Task: estimate the PW91 result for a thin (001)-oriented layer of niobium carbide (NbC) (approx. thickness 9 Å, Zr instead of the outermost Nb).
Answer: density of states within about 0.2 eV of the Fermi level 0.278 states/eV per atom

Task: estimate the PBE result for the (110) surface of Ru3Ni (Cmc21) (13.5 Å film).
Answer: density of states within about 0.2 eV of the Fermi level 1.328 states/eV per atom

Task: estimate the PBEsol result for Cd₂NF (R3̄m).
Answer: density of states within about 0.2 eV of the Fermi level 0.158 states/eV per atom and mean Fermi velocity 2.334 10⁵ m/s

Task: estimate the PBEsol result for RuCo₃Al₄ (P4/mmm).
Answer: density of states within about 0.2 eV of the Fermi level 0.396 states/eV per atom

Q: What does PBE give for the CsCl-type AlRu (1 1 0) surface (slab thickness = 8.4 Å)?
A: The density of states within about 0.2 eV of the Fermi level is 0.866 states/eV per atom.

Q: What does PBE give for the TiIrSi₂ (0 1 0) surface (Pmc2₁) (slab thickness = 9.3 Å) (remark: doubtful: the k-mesh, or the interpolation on it, may be too coarse)?
A: The density of states within about 0.2 eV of the Fermi level is 0.693 states/eV per atom.

Q: What does revPBE give for the B31 nickel monosilicide (0 0 1) surface (slab thickness = 11.2 Å)?
A: The density of states within about 0.2 eV of the Fermi level is 0.411 states/eV per atom.

Q: What does BLYP give for the CoAg (101̄0) surface (R3̄m) (slab thickness = 4.6 Å)?
A: The density of states within about 0.2 eV of the Fermi level is 1.409 states/eV per atom, the spin polarisation near the Fermi level is -80.71 % and the largest spin moment on one atom is 1.911 μB.

Q: What does PBEsol give for a (1 1 0)-oriented surface of cobalt monogermanide (CoGe) (Pm3̄m) (slab thickness = 8.2 Å)?
A: The density of states within about 0.2 eV of the Fermi level is 0.824 states/eV per atom, the spin polarisation near the Fermi level is 5.12 % and the largest spin moment on one atom is 0.329 μB.

Task: estimate the PBE result for the CoCuGa₃ (112̄0) surface (P3m1) (slab thickness = 4.1 Å).
Answer: density of states within about 0.2 eV of the Fermi level 0.659 states/eV per atom

Q: What does PBE give for the NaCl-type yttrium bismuthide (0 0 1) surface (slab thickness = 19.0 Å)?
A: The density of states within about 0.2 eV of the Fermi level is 0.128 states/eV per atom.

Task: estimate the PBEsol result for the (100) surface of RhAuPb4 (I422) (7.0 Å film).
Answer: density of states within about 0.2 eV of the Fermi level 0.523 states/eV per atom